Relaxed structures from a DFT study of Cr on Ge's site at the perfect screw dislocation in Ge (Fd-3m)

They can include metastable forms and reference structures, such as a clean host or a free molecule. Learned potentials proposed many of the starting structures, and made any amorphous part.

The defect in the dipole's cell (CrGe575, charge -1, net moment 3 μB), relaxed in r2SCAN:
576
Lattice="21.2816 -19.7002 2.0054 20.7081 19.7002 -2.014 0 0 16.0607" pbc="T T T"
Ge 30.175 10.248 -1.006
Ge 27.845 9.463 -0.775
Ge 13.867 6.907 -0.66
Ge 13.869 9.368 -0.727
Ge 25.531 6.184 -0.566
Ge 16.187 10.212 -0.583
Ge 23.178 10.284 -0.568
Ge 25.488 13.587 -0.608
Ge 18.558 6.139 -0.488
Ge 20.874 6.982 -0.479
Ge 20.859 9.442 -0.523
Ge 16.18 12.674 -0.549
Ge 23.166 12.746 -0.514
Ge 18.496 13.512 -0.471
Ge 18.593 3.681 -0.341
Ge 18.465 15.971 -0.333
Ge 20.773 16.824 -0.31
Ge 20.699 19.28 -0.053
Ge 33.548 0.338 -0.03
Ge 16.454 0.38 -0.031
Ge 40.783 0.405 0.009
Ge 14.194 -0.473 0.051
Ge 28.201 -0.273 0.081
Ge 5.832 0.471 0.088
Ge 25.798 -3.627 0.418
Ge 14.118 -2.937 0.375
Cr 30.561 0.542 0.443
Ge 5.712 2.92 0.375
Ge 36.045 3.632 0.409
Ge 33.717 2.79 0.535
Ge 28.122 -2.749 0.581
Ge 8.046 3.671 0.631
Ge 11.827 -6.296 0.747
Ge 11.838 -3.876 0.669
Ge 8.046 6.151 0.733
Ge 30.457 -6.958 0.874
Ge 31.352 6.951 0.866
Ge 31.356 9.416 0.947
Ge 10.359 9.424 1.009
Ge 9.473 -6.99 1.083
Ge 10.361 6.956 1.09
Ge 32.761 -6.115 1.212
Ge 29.041 3.72 1.205
Ge 29.019 6.175 1.177
Ge 12.692 10.211 1.227
Ge 32.739 -3.615 1.309
Ge 26.68 10.283 1.279
Ge 26.675 12.753 1.345
Ge 7.063 -2.776 1.439
Ge 12.756 2.799 1.406
Ge 15.054 6.107 1.395
Ge 17.362 9.405 1.44
Ge 24.353 9.466 1.421
Ge 15.003 13.499 1.443
Ge 15.075 3.645 1.55
Ge 22.048 6.167 1.536
Ge 17.374 6.945 1.492
Ge 24.366 7.006 1.453
Ge 19.68 10.245 1.483
Ge 19.666 12.704 1.529
Ge 21.98 13.547 1.518
Ge 4.748 -3.644 1.563
Ge 35.084 -2.904 1.586
Ge 26.732 2.889 1.578
Ge 10.756 -0.567 1.677
Ge 19.77 2.859 1.702
Ge 22.078 3.707 1.675
Ge 21.945 16.004 1.664
Ge 34.917 -0.454 1.891
Ge 26.72 0.423 1.904
Ge 17.55 -0.452 2.038
Ge 24.437 -0.396 1.988
Ge 2.278 0.438 1.99
Ge 12.974 0.37 1.966
Ge 19.853 0.404 1.983
Ge 37.257 0.383 1.997
Ge 6.971 -0.342 2.116
Ge 20.028 -16.838 2.278
Ge 22.336 -15.985 2.299
Ge 22.251 -3.695 2.305
Ge 17.6 -2.909 2.279
Ge 22.317 -13.525 2.434
Ge 19.96 -6.997 2.44
Ge 15.291 -3.755 2.384
Ge 24.558 -2.842 2.35
Ge 37.242 2.832 2.358
Ge 4.539 3.74 2.388
Ge 17.651 -12.762 2.479
Ge 24.633 -12.683 2.511
Ge 17.649 -10.3 2.529
Ge 24.635 -10.221 2.545
Ge 19.967 -9.457 2.485
Ge 15.301 -6.212 2.523
Ge 22.275 -6.152 2.451
Ge 15.329 -13.601 2.572
Ge 26.962 -6.914 2.624
Ge 10.625 -2.893 2.615
Ge 12.983 -9.502 2.734
Ge 26.952 -9.374 2.687
Ge 12.988 -7.05 2.741
Ge 29.323 -3.639 2.704
Ge 32.512 3.633 2.667
Ge 29.298 -6.113 2.825
Ge 9.201 3.006 2.765
Ge 32.533 6.101 2.806
Ge 30.095 0.469 3.007
Ge 9.101 0.596 3.05
Ge 30.176 10.256 3.011
Ge 33.969 -7.029 3.218
Ge 8.299 -6.132 3.162
Ge 30.178 2.904 3.202
Ge 11.55 6.115 3.169
Ge 27.863 6.977 3.246
Ge 8.314 -3.657 3.284
Ge 11.554 3.644 3.315
Ge 13.864 9.401 3.287
Ge 27.852 9.447 3.251
Ge 31.623 -2.849 3.387
Ge 13.874 6.934 3.357
Ge 16.189 10.22 3.43
Ge 23.174 10.276 3.444
Ge 25.482 13.575 3.393
Ge 18.55 6.133 3.525
Ge 25.534 6.186 3.453
Ge 20.867 6.976 3.532
Ge 20.855 9.436 3.489
Ge 16.176 12.68 3.462
Ge 23.162 12.737 3.497
Ge 18.493 13.519 3.544
Ge 36.264 -3.74 3.587
Ge 3.541 -2.839 3.632
Ge 16.268 2.819 3.618
Ge 25.561 3.728 3.577
Ge 38.576 -2.904 3.696
Ge 23.251 2.89 3.702
Ge 18.582 3.672 3.669
Ge 18.464 15.98 3.683
Ge 20.771 16.827 3.709
Ge 38.51 -0.446 3.942
Ge 27.963 -0.344 3.938
Ge 3.373 -0.394 3.985
Ge 21.025 -0.419 4.017
Ge 16.316 0.372 3.99
Ge 23.314 0.435 3.978
Ge 40.818 0.404 3.994
Ge 20.688 19.282 3.989
Ge 13.995 -0.489 4.101
Ge 33.939 0.369 4.057
Ge 5.633 0.458 4.066
Ge 23.515 -16.808 4.278
Ge 18.85 -16.026 4.321
Ge 18.771 -3.729 4.303
Ge 21.078 -2.875 4.279
Ge 18.792 -6.188 4.44
Ge 25.748 -3.646 4.429
Ge 14.115 -2.938 4.388
Ge 31.729 -0.55 4.447
Ge 5.71 2.921 4.391
Ge 36.057 3.647 4.433
Ge 18.829 -13.566 4.463
Ge 25.805 -13.503 4.521
Ge 21.146 -12.721 4.453
Ge 21.14 -10.26 4.495
Ge 23.459 -9.418 4.537
Ge 16.477 -7.029 4.518
Ge 23.454 -6.956 4.485
Ge 14.154 -12.791 4.628
Ge 16.477 -9.489 4.552
Ge 25.771 -6.111 4.584
Ge 11.781 -3.689 4.644
Ge 28.059 -2.782 4.555
Ge 33.738 2.803 4.57
Ge 28.127 -12.687 4.696
Ge 14.161 -10.334 4.693
Ge 28.129 -10.229 4.71
Ge 11.781 -6.169 4.748
Ge 7.99 3.858 4.686
Ge 8 6.278 4.764
Ge 30.469 -6.987 4.894
Ge 31.35 6.949 4.88
Ge 30.459 -9.447 4.967
Ge 10.365 9.424 5.027
Ge 31.354 9.415 4.959
Ge 9.466 -6.975 5.107
Ge 10.356 6.965 5.1
Ge 32.824 -6.299 5.228
Ge 29.035 6.143 5.231
Ge 32.834 -3.88 5.301
Ge 29.042 3.668 5.309
Ge 12.699 10.197 5.276
Ge 26.666 10.299 5.283
Ge 7.07 -2.817 5.421
Ge 15.051 6.093 5.409
Ge 24.347 9.466 5.435
Ge 26.659 12.759 5.359
Ge 12.766 2.761 5.453
Ge 22.041 6.169 5.548
Ge 17.372 6.94 5.508
Ge 24.357 7.006 5.466
Ge 17.361 9.404 5.455
Ge 19.681 10.244 5.498
Ge 19.667 12.706 5.542
Ge 15.016 13.484 5.472
Ge 21.986 13.55 5.532
Ge 4.751 -3.664 5.566
Ge 35.107 -2.934 5.611
Ge 26.713 2.913 5.605
Ge 15.084 3.625 5.57
Ge 9.068 0.549 5.693
Ge 19.761 2.86 5.712
Ge 22.07 3.71 5.684
Ge 21.951 16.012 5.679
Ge 26.8 0.462 5.924
Ge 17.547 -0.454 6.001
Ge 35.181 -0.47 5.955
Ge 6.849 -0.389 5.983
Ge 24.494 -0.389 6.017
Ge 19.833 0.403 5.968
Ge 37.438 0.378 6.025
Ge 12.858 0.326 6.13
Ge 2.281 0.436 6.056
Ge 20.039 -16.842 6.286
Ge 22.346 -15.994 6.309
Ge 22.248 -3.689 6.326
Ge 17.592 -2.909 6.285
Ge 22.324 -13.534 6.447
Ge 15.286 -3.759 6.402
Ge 24.557 -2.838 6.376
Ge 37.272 2.824 6.363
Ge 4.537 3.739 6.401
Ge 17.654 -12.754 6.496
Ge 24.639 -12.692 6.526
Ge 17.649 -10.294 6.546
Ge 19.967 -9.453 6.503
Ge 19.96 -6.994 6.46
Ge 15.301 -6.217 6.53
Ge 22.275 -6.149 6.468
Ge 15.336 -13.593 6.597
Ge 24.632 -10.234 6.56
Ge 26.949 -6.955 6.63
Ge 9.2 2.873 6.632
Ge 12.976 -9.496 6.719
Ge 26.957 -9.42 6.695
Ge 12.979 -7.036 6.705
Ge 29.268 -3.673 6.681
Ge 32.504 3.632 6.702
Ge 29.274 -6.141 6.826
Ge 10.627 -3.021 6.778
Ge 32.521 6.108 6.825
Ge 31.745 -0.642 7.02
Ge 30.172 10.254 7.023
Ge 10.727 -0.611 7.063
Ge 8.278 -6.129 7.185
Ge 31.625 -3.055 7.235
Ge 11.529 6.107 7.179
Ge 27.836 7.031 7.237
Ge 33.985 -7.053 7.289
Ge 8.275 -3.659 7.33
Ge 30.185 2.872 7.339
Ge 11.512 3.633 7.3
Ge 13.873 9.358 7.307
Ge 27.838 9.48 7.251
Ge 13.869 6.9 7.373
Ge 25.488 13.585 7.418
Ge 18.558 6.14 7.542
Ge 25.525 6.194 7.467
Ge 20.859 9.442 7.507
Ge 16.188 10.208 7.45
Ge 23.179 10.283 7.461
Ge 16.182 12.671 7.488
Ge 23.165 12.746 7.515
Ge 36.282 -3.758 7.606
Ge 3.558 -2.841 7.64
Ge 16.288 2.828 7.646
Ge 25.54 3.737 7.605
Ge 20.875 6.982 7.551
Ge 18.497 13.511 7.564
Ge 38.584 -2.91 7.725
Ge 23.233 2.893 7.715
Ge 18.595 3.681 7.689
Ge 18.466 15.97 7.706
Ge 20.772 16.824 7.726
Ge 33.861 0.318 7.923
Ge 38.541 -0.457 8.012
Ge 3.503 -0.393 8.015
Ge 20.979 -0.419 8.019
Ge 27.833 -0.394 8.038
Ge 16.459 0.382 8.001
Ge 23.275 0.436 7.969
Ge 40.816 0.406 8.038
Ge 20.691 19.278 7.998
Ge 14.198 -0.472 8.082
Ge 5.825 0.47 8.12
Ge 23.511 -16.806 8.303
Ge 18.868 -16.02 8.332
Ge 18.759 -3.724 8.317
Ge 21.064 -2.874 8.294
Ge 30.046 0.553 8.289
Ge 25.746 -3.665 8.443
Ge 14.12 -2.936 8.405
Ge 5.709 2.919 8.407
Ge 36.07 3.626 8.431
Ge 18.838 -13.562 8.474
Ge 25.808 -13.503 8.546
Ge 21.152 -12.72 8.463
Ge 21.142 -10.262 8.508
Ge 16.467 -7.029 8.535
Ge 23.451 -6.961 8.5
Ge 18.782 -6.185 8.455
Ge 14.145 -12.775 8.644
Ge 16.472 -9.488 8.569
Ge 23.459 -9.42 8.551
Ge 25.77 -6.127 8.594
Ge 28.063 -2.823 8.585
Ge 33.755 2.761 8.552
Ge 14.145 -10.306 8.705
Ge 11.839 -3.874 8.699
Ge 8.044 3.668 8.662
Ge 28.121 -12.669 8.763
Ge 28.125 -10.216 8.757
Ge 11.827 -6.293 8.777
Ge 8.044 6.147 8.765
Ge 30.462 -6.981 8.903
Ge 31.351 6.972 8.901
Ge 30.462 -9.446 8.983
Ge 10.358 9.415 9.043
Ge 31.359 9.433 8.977
Ge 9.473 -6.986 9.113
Ge 10.359 6.948 9.123
Ge 32.79 -6.212 9.248
Ge 28.998 6.276 9.228
Ge 32.797 -3.751 9.326
Ge 28.993 3.855 9.293
Ge 12.697 10.184 9.27
Ge 26.677 10.293 9.31
Ge 12.756 2.799 9.437
Ge 15.054 6.107 9.431
Ge 26.673 12.76 9.375
Ge 7.061 -2.776 9.469
Ge 17.375 6.943 9.524
Ge 24.363 7.011 9.487
Ge 17.363 9.403 9.474
Ge 24.352 9.471 9.453
Ge 19.681 10.244 9.516
Ge 15.004 13.488 9.486
Ge 4.746 -3.645 9.592
Ge 35.109 -2.942 9.619
Ge 26.714 2.92 9.614
Ge 15.076 3.645 9.583
Ge 22.047 6.168 9.569
Ge 19.666 12.703 9.563
Ge 21.981 13.546 9.551
Ge 10.756 -0.566 9.705
Ge 19.769 2.86 9.736
Ge 22.077 3.708 9.712
Ge 21.944 16.004 9.699
Ge 35.024 -0.488 9.925
Ge 24.382 -0.393 10.035
Ge 2.271 0.436 10.032
Ge 12.975 0.371 9.996
Ge 19.855 0.406 10.028
Ge 37.325 0.374 10.025
Ge 26.642 0.457 9.965
Ge 17.552 -0.45 10.075
Ge 6.968 -0.342 10.148
Ge 20.039 -16.838 10.306
Ge 22.343 -15.984 10.329
Ge 22.241 -3.696 10.338
Ge 17.602 -2.907 10.313
Ge 15.293 -3.752 10.416
Ge 24.545 -2.841 10.383
Ge 37.259 2.826 10.385
Ge 4.537 3.738 10.421
Ge 22.319 -13.526 10.465
Ge 17.655 -12.763 10.507
Ge 24.634 -12.686 10.542
Ge 19.966 -9.459 10.515
Ge 19.957 -6.999 10.471
Ge 22.271 -6.154 10.481
Ge 15.335 -13.605 10.598
Ge 17.648 -10.301 10.559
Ge 24.632 -10.226 10.576
Ge 15.303 -6.209 10.554
Ge 10.626 -2.891 10.645
Ge 26.948 -9.383 10.716
Ge 26.952 -6.926 10.651
Ge 29.295 -3.662 10.715
Ge 32.552 3.648 10.677
Ge 12.986 -9.494 10.765
Ge 12.99 -7.043 10.771
Ge 29.288 -6.133 10.842
Ge 9.199 3.006 10.796
Ge 32.547 6.117 10.828
Ge 30.081 0.608 10.877
Ge 30.176 10.269 11.042
Ge 9.1 0.596 11.079
Ge 8.299 -6.128 11.191
Ge 30.204 3.012 11.212
Ge 11.55 6.114 11.203
Ge 33.98 -7.066 11.268
Ge 8.314 -3.654 11.313
Ge 31.631 -2.96 11.313
Ge 11.553 3.642 11.347
Ge 27.851 7.022 11.301
Ge 13.864 9.398 11.334
Ge 27.846 9.48 11.293
Ge 13.874 6.932 11.397
Ge 25.484 13.575 11.427
Ge 25.532 6.196 11.49
Ge 20.856 9.436 11.521
Ge 16.189 10.216 11.466
Ge 23.174 10.277 11.477
Ge 16.176 12.676 11.502
Ge 23.164 12.737 11.529
Ge 36.262 -3.75 11.636
Ge 25.56 3.737 11.628
Ge 18.55 6.132 11.557
Ge 20.867 6.976 11.565
Ge 18.492 13.518 11.579
Ge 38.57 -2.909 11.738
Ge 3.541 -2.841 11.665
Ge 16.269 2.819 11.651
Ge 23.253 2.893 11.742
Ge 18.582 3.672 11.703
Ge 18.458 15.979 11.723
Ge 20.766 16.827 11.744
Ge 27.988 -0.316 11.922
Ge 38.477 -0.454 12.019
Ge 3.373 -0.396 12.022
Ge 16.315 0.373 12.025
Ge 23.329 0.441 12.05
Ge 33.984 0.383 12.035
Ge 20.68 19.281 12.032
Ge 31.783 -0.616 12.081
Ge 13.995 -0.488 12.133
Ge 21.036 -0.414 12.067
Ge 40.793 0.398 12.051
Ge 5.632 0.458 12.101
Ge 23.513 -16.81 12.312
Ge 18.862 -16.025 12.349
Ge 18.776 -3.725 12.338
Ge 21.084 -2.87 12.318
Ge 14.116 -2.936 12.42
Ge 5.709 2.921 12.424
Ge 18.834 -13.564 12.492
Ge 21.15 -12.718 12.483
Ge 21.143 -10.256 12.525
Ge 16.481 -7.024 12.549
Ge 23.457 -6.95 12.515
Ge 18.796 -6.184 12.473
Ge 25.754 -3.632 12.455
Ge 36.072 3.649 12.454
Ge 25.803 -13.504 12.553
Ge 16.482 -9.484 12.583
Ge 23.461 -9.413 12.568
Ge 25.776 -6.102 12.611
Ge 28.07 -2.766 12.572
Ge 33.755 2.816 12.591
Ge 14.167 -12.782 12.653
Ge 28.125 -12.689 12.727
Ge 14.167 -10.326 12.722
Ge 28.125 -10.232 12.741
Ge 11.782 -3.685 12.675
Ge 7.989 3.859 12.717
Ge 11.782 -6.164 12.778
Ge 8 6.279 12.795
Ge 30.455 -6.99 12.923
Ge 31.365 6.964 12.905
Ge 30.454 -9.45 12.996
Ge 31.36 9.426 12.985
Ge 9.467 -6.965 13.137
Ge 10.355 6.97 13.131
Ge 10.362 9.432 13.059
Ge 32.807 -6.302 13.252
Ge 32.806 -3.882 13.314
Ge 29.074 3.691 13.345
Ge 29.051 6.161 13.253
Ge 12.689 10.221 13.313
Ge 26.665 10.304 13.328
Ge 15.052 6.091 13.444
Ge 26.66 12.763 13.397
Ge 7.072 -2.817 13.452
Ge 12.766 2.76 13.484
Ge 17.372 6.938 13.54
Ge 24.356 7.008 13.503
Ge 17.363 9.401 13.488
Ge 24.347 9.467 13.469
Ge 19.682 10.243 13.529
Ge 15.006 13.494 13.503
Ge 4.754 -3.664 13.598
Ge 35.069 -2.93 13.644
Ge 26.747 2.91 13.632
Ge 15.083 3.624 13.602
Ge 22.04 6.17 13.582
Ge 19.67 12.705 13.573
Ge 21.988 13.55 13.562
Ge 9.07 0.549 13.722
Ge 19.763 2.86 13.745
Ge 22.071 3.711 13.721
Ge 21.955 16.011 13.708
Ge 17.548 -0.454 14.035
Ge 6.853 -0.389 14.013
Ge 19.833 0.405 14.008
Ge 26.952 0.476 14.027
Ge 35.009 -0.471 14.059
Ge 24.597 -0.364 14.064
Ge 2.276 0.435 14.093
Ge 37.317 0.363 14.092
Ge 12.856 0.326 14.161
Ge 20.031 -16.845 14.324
Ge 22.34 -15.997 14.343
Ge 17.594 -2.908 14.317
Ge 15.289 -3.756 14.433
Ge 22.273 -3.675 14.359
Ge 24.589 -2.815 14.416
Ge 37.246 2.819 14.407
Ge 4.536 3.74 14.433
Ge 22.321 -13.536 14.48
Ge 17.66 -12.75 14.524
Ge 19.973 -9.446 14.534
Ge 19.97 -6.986 14.491
Ge 22.288 -6.137 14.5
Ge 15.343 -13.589 14.624
Ge 24.637 -12.693 14.558
Ge 17.655 -10.289 14.576
Ge 24.63 -10.233 14.591
Ge 15.304 -6.213 14.561
Ge 31.383 -0.589 14.559
Ge 12.982 -9.49 14.748
Ge 26.955 -9.418 14.726
Ge 12.982 -7.031 14.734
Ge 26.945 -6.952 14.66
Ge 29.245 -3.667 14.714
Ge 9.201 2.873 14.662
Ge 32.516 3.665 14.704
Ge 10.628 -3.021 14.809
Ge 32.542 6.129 14.846
Ge 29.264 -6.135 14.854
Ge 10.726 -0.611 15.095
Ge 8.279 -6.128 15.218
Ge 31.582 -2.961 15.196
Ge 30.257 2.719 15.245
Ge 11.529 6.11 15.209
Ge 33.964 -7.017 15.331
Ge 11.513 3.636 15.33
Ge 27.849 7.007 15.276
Ge 8.276 -3.659 15.362
Ge 36.256 -3.748 15.64
Ge 25.559 3.727 15.635
Ge 3.562 -2.841 15.67
Ge 16.287 2.826 15.676
Ge 23.246 2.892 15.744
Ge 38.564 -2.905 15.757
Ge 3.512 -0.393 16.042
Ge 21.005 -0.416 16.045
Ge 23.313 0.435 15.995
Ge 38.491 -0.451 16.051
Ge 23.509 -16.806 16.336
Ge 18.768 -3.72 16.346
Ge 21.076 -2.87 16.323
Ge 18.85 -16.027 16.365
Ge 18.832 -13.566 16.506
Ge 21.148 -12.719 16.494
Ge 21.146 -10.257 16.539
Ge 23.467 -6.945 16.532
Ge 18.788 -6.179 16.486
Ge 25.808 -13.501 16.577
Ge 16.479 -9.481 16.599
Ge 23.465 -9.41 16.582
Ge 16.472 -7.023 16.565
Ge 25.791 -6.099 16.627
Ge 14.159 -12.761 16.671
Ge 14.153 -10.296 16.734
Ge 28.122 -12.662 16.794
Ge 28.126 -10.208 16.788
Ge 30.463 -9.428 17.013
